{"formula": "Y2Ni2Al", "sg": "Immm, No. 71", "xc": "DFT-PBEsol", "formation energy [eV per atom]": -0.54}
{"formula": "Sr2Bi2O7", "sg": "Imma, No. 74", "xc": "DFT-HSE06", "computed band gap [eV]": 1.62}
{"formula": "O3-sodium cobalt oxide", "case": "uniaxial strain ε = +0.5% along [1-100]", "xc": "DFT-PBEsol", "remark": "doubtful", "mean electron effective mass [electron masses]": 1.07}
{"formula": "ordered Al0.25In0.25Ga0.5P0.25Sb0.75", "sg": "P1, No. 1", "case": "P1 ordering, 83% unlike pairs", "xc": "PET-MAD-S 1.6 (machine-learned potential)", "shear modulus (Hill average) [GPa]": 27.71, "Young's modulus (Hill average) [GPa]": 70.42, "highest zone-centre vibration of the computed cell [cm⁻¹]": 368.5, "energy relative to the Pm order [meV/atom]": -3.481, "Poisson's ratio (Hill average)": 0.271, "Vickers hardness (empirical estimate) [GPa]": 4.184}